Calculated properties

rev-vdW-DF2 run on PbGe3Se4 (I4/mmm) (remark: doubtful: the cell and its end members may not have kept one structure) finished: energy of mixing from PbSe and GeSe in the I4/mmm structure = 46.94 meV/atom